Computed values

- alpha-quartz silica, As-H pair (As$_{\mathrm{Si}}$–H$_{\mathrm{i}}$), lowest formation energy configuration for each q: DD-r2SCAN (remark: not checked against measurements) minimum principal component of the elastic dipole tensor for q = 0 (positive = expansive) 1.0 eV, median of the three elastic dipole tensor eigenvalues for the defect with charge 0 (positive when the crystal tends to expand) 5.5 eV, highest principal component of the elastic dipole tensor, P$_{max}$ (charge state 0, positive for expansion of the host) 10.7 eV
- low-density amorphous InGaZnO$_4$ (5.24 g/cm³), O atom (bonded to 1 In, 1 Ga and 1 Zn at 1.85 to 2.01 Å), pristine, quenched model 6: r2SCAN with semicore states (remark: such values missed their lab check; a learned potential made the glass) C_Q (e²qQ/h) of ¹⁷O 4.98 MHz
- CH3 adsorbed on Mo(111): rev-vdW-DF2 change in zero-point vibrational energy (ZPVE) upon adsorption 0.1 eV, Bader net charge Q$_{ads}$ -0.53 e, ΔΦ upon adsorption (1 adsorbate per 1.2 nm²) -0.15 eV, highest harmonic vibrational frequency of the adsorbate 2949 cm^-1
- bare Ru(0001) slab, C atom (in C3H9Si; bonded to 3 H and Si, and to Ru of the surface; one of 2 alike) of reacted SiHMe3 (split into C3H9Si (on Ru) and H (on Ru)), surface coverage 0.99 nm⁻²: PBEsol ΔSCF on r2SCAN+rVV10 geometries (remark: its lab check passed, but had no case like this; other products may be lower) C 1s BE (vs. E$_F$, one-point calibration to experiment) 283.66 eV
- HfO2 (Pca21), Si on Hf's site next to interstitial H, charge -1, C1 symmetry, local vibrational mode: the 2nd highest of 6, a bend or wag of H across its bond to Si: PBEsol at r2SCAN's lattice harmonic wavenumber ν̃ 888 cm^-1
- single Ru adatom on a single pseudomorphic layer of Zn on Cu(100): PBEsol (remark: not checked against measurements; the adatom is metastable, as it's lower once it enters or rearranges the surface; the adatom is partly embedded, or the surface buckles under it; functionals disagree on its spin; the added element's arrangement is assumed) lowest hopping diffusion barrier 0.579 eV, E$_{exch}$, barrier for swapping with a top-layer atom 0.537 eV